DFT results

transition-state theory on optB88-vdW//r2SCAN+rVV10 run on Cu(111) (clean surface), reaction Ru(tmm)(CO)3 → Ru(CO)3* + tmm* (Ru(tmm)(CO)3 = tricarbonyl(trimethylenemethane)ruthenium) at a full inhibitor layer of butylamine (bound by BuNH2 → C4H10N* + ½ H2; 6.1 per nm²), lateral cell area 1.48 nm², under 10 Pa of gas (remark: not checked against measurements; a surface atom is drawn up, over an unknown barrier; from a constrained structure, not a true saddle; its electronic state is in doubt; with estimated vibrations) finished: Arrhenius activation energy of the reaction from the adsorbed state at 250 °C = 2.96 eV, common logarithm of the forward reaction rate coefficient (per second, from the adsorbed state) at 250 °C = -15.3, log10 of the reaction probability at 250 °C = -30.1
transition-state theory on optB88-vdW//r2SCAN+rVV10 run on hydroxylated monoclinic ZrO2(-111), with 4.5 bridging OH per nm², reaction [C4H10O3P]H* + HfCl4 → [C4H10O3P]HfCl3* + HCl at a full inhibitor layer of butylphosphonic acid (bound by BuPO3H2 + OH* → PC4H10O3* + H2O; 4.5 per nm²), 1.33 nm² cell, gas at 10 Pa (remark: not checked against measurements; an unconfirmed saddle; the reference layer relaxed to a lower form; with estimated vibrations) finished: Arrhenius activation energy of the reaction from the adsorbed state at 250 °C = 1.36 eV, common logarithm of the forward reaction rate coefficient (per second, from the adsorbed state) at 250 °C = 0.0, log10 of the reaction probability at 250 °C = -5.2